{"compound": "Te3SO12", "space_group": "P21", "method": "r2SCAN+D4", "shear modulus G [GPa]": 58, "E [GPa]": 131}
{"compound": "triclinic Ge4 Li7 Na1 S8 Se8 Zn4", "space_group": "P1", "method": "r2SCAN+rVV10", "bulk modulus K [GPa]": 41}
{"compound": "cubic Ca3 In2 O12 Si3", "space_group": "Ia-3d", "system": "ion: Cu, by: interstitial, directions: 1", "method": "r2SCAN (on a learned potential's structures, which DFT didn't relax again where its forces were small, with any size correction from that potential's own relaxations)", "copper interstitial migration energy along the most favorable pathway [eV]": 0.31}
{"compound": "tetragonal Pd2 Ru3 Ta4", "space_group": "I4/mmm", "method": "r²SCAN", "net magnetic moment μ [μ_B/atom]": 0.00}